First-principles data

[r2SCAN+U+rVV10] FeScSb2O6 (P21/c): density = 5.38 g cm⁻³, energy relative to the most stable decomposition products = 24 meV/atom
[r2SCAN] Ba3Sc2V2As2O5 (I4/mmm): density = 5.51 g cm⁻³, energy relative to the most stable decomposition products = -3 meV/atom, cohesion energy = 5.65 eV/atom
[r2SCAN+U] columbite-type nickel metavanadate: density = 4.81 g cm⁻³, energy relative to the most stable decomposition products = 7 meV/atom
[r2SCAN] AgAlO2 (silver aluminate) (P4_2/mcm): density = 4.83 g cm⁻³, energy relative to the most stable decomposition products = 290 meV/atom, cohesion energy = 4.93 eV/atom
[r2SCAN+rVV10] ZrCO4 (I4_1/amd): density = 4.96 g cm⁻³, energy relative to the most stable decomposition products = 85 meV/atom, cohesion energy = 6.69 eV/atom
[r2SCAN+D4] Bi2Ge2Se5 (P-3m1): density = 6.61 g cm⁻³, DOS at the Fermi level = 0.114 per eV per atom
[PBEsol] LaMgCo2 (Pmma): density = 6.23 g cm⁻³, energy relative to the most stable decomposition products = 25 meV/atom, DOS at the Fermi level = 1.15 per eV per atom
[r2SCAN] GdZrO4 (P-1): density = 6.58 g cm⁻³, energy relative to the most stable decomposition products = 87 meV/atom, cohesion energy = 6.88 eV/atom
[r2SCAN+rVV10] Cr2SnSe5 (Pca2_1): density = 5.75 g cm⁻³, energy relative to the most stable decomposition products = 15 meV/atom, cohesion energy = 3.73 eV/atom
[r2SCAN+rVV10] Y2NiSnSe6 (C2/m): density = 6.11 g cm⁻³, energy relative to the most stable decomposition products = 63 meV/atom, cohesion energy = 4.57 eV/atom
[r2SCAN+rVV10] chalcopyrite silver aluminum telluride: density = 5.36 g cm⁻³, energy relative to the most stable decomposition products = -32 meV/atom, cohesion energy = 3.38 eV/atom
[r2SCAN+rVV10] RuNb2O7 (P2_12_12): density = 5.81 g cm⁻³, energy relative to the most stable decomposition products = 34 meV/atom, cohesion energy = 6.41 eV/atom, DOS at the Fermi level = 0.15 per eV per atom
[r2SCAN] Hg5W18O54 (P-62m): density = 7.88 g cm⁻³, energy relative to the most stable decomposition products = 13 meV/atom, cohesion energy = 6.03 eV/atom, DOS at the Fermi level = 0.07 per eV per atom
[r2SCAN] V5Mn2Zn3 (C2/m), spin polarisation off: density = 7.34 g cm⁻³, cohesion energy = 3.33 eV/atom, DOS at the Fermi level = 0.78 per eV per atom
[r2SCAN] CoRu3 (P6_3/mmc): density = 11.77 g cm⁻³, energy relative to the most stable decomposition products = 128 meV/atom, cohesion energy = 5.78 eV/atom, DOS at the Fermi level = 0.99 per eV per atom
[r2SCAN] Ga7B3 (P-3m1): density = 5.85 g cm⁻³, energy relative to the most stable decomposition products = 229 meV/atom, cohesion energy = 3.62 eV/atom, DOS at the Fermi level = 0.27 per eV per atom
[r2SCAN+rVV10] Tl4SnS3 (P2_1/c): density = 7.74 g cm⁻³, cohesion energy = 3.20 eV/atom; vs expt.: Tl4SnS3 (P4/ncc): density 7.85 g/cm³ (directly measured density)
[r2SCAN] Ba2HfReO6 (Fm-3m): density = 8.79 g cm⁻³, cohesion energy = 6.49 eV/atom
[r2SCAN] Ga4Si5O15 (C2), no spin: density = 3.45 g cm⁻³, cohesion energy = 5.81 eV/atom
[r2SCAN] Na2BaBeI6 (Cmc2_1): density = 3.99 g cm⁻³, energy relative to the most stable decomposition products = 44 meV/atom, cohesion energy = 2.93 eV/atom
[r2SCAN+rVV10] CdGaAsO (P2): density = 6.00 g cm⁻³, energy relative to the most stable decomposition products = 164 meV/atom, cohesion energy = 3.44 eV/atom, DOS at the Fermi level = 0.02 per eV per atom
[LAK] CrRuO4 (I4_1md): density = 5.70 g cm⁻³, DOS at the Fermi level = 0.06 per eV per atom
[r2SCAN] Mo6AgC (R-3): density = 9.82 g cm⁻³, energy relative to the most stable decomposition products = 329 meV/atom, cohesion energy = 5.25 eV/atom, DOS at the Fermi level = 0.55 per eV per atom
[r2SCAN+rVV10] Y2RuO7 (P4/mbm): density = 5.24 g cm⁻³, energy relative to the most stable decomposition products = 294 meV/atom, cohesion energy = 5.66 eV/atom, DOS at the Fermi level = 0.26 per eV per atom
[r2SCAN+U] CoFeScO4 (R3m): density = 4.61 g cm⁻³, energy relative to the most stable decomposition products = 35 meV/atom
[r2SCAN] Ca2BN2H (Pnma): density = 2.39 g cm⁻³, energy relative to the most stable decomposition products = -17 meV/atom, cohesion energy = 4.92 eV/atom; vs expt.: density 2.365 g/cm³ (orthorhombic, calculated from X-ray cell)
[r2SCAN] BaRh2Si2 (C2/c): density = 6.38 g cm⁻³, energy relative to the most stable decomposition products = 73 meV/atom, cohesion energy = 5.34 eV/atom, DOS at the Fermi level = 0.46 per eV per atom
[r2SCAN] Mn9Co16Si7 (Fm-3m): density = 7.74 g cm⁻³, energy relative to the most stable decomposition products = 8 meV/atom, cohesion energy = 4.74 eV/atom, DOS at the Fermi level = 0.30 per eV per atom
[r2SCAN] IrMo3Te5 (P-1): density = 7.31 g cm⁻³, energy relative to the most stable decomposition products = 0 meV/atom, cohesion energy = 4.24 eV/atom, DOS at the Fermi level = 0.26 per eV per atom
[r2SCAN] Ba4CoFeN4 (P-1): density = 5.46 g cm⁻³, energy relative to the most stable decomposition products = 87 meV/atom, cohesion energy = 4.27 eV/atom
[r2SCAN+rVV10] SnAs (tin arsenide) (C2/m), spin polarisation off: density = 5.76 g cm⁻³, cohesion energy = 3.35 eV/atom
[r2SCAN+rVV10] Bi4As2S3 (P-3m1): density = 7.37 g cm⁻³, energy relative to the most stable decomposition products = 39 meV/atom, cohesion energy = 3.07 eV/atom, DOS at the Fermi level = 0.07 per eV per atom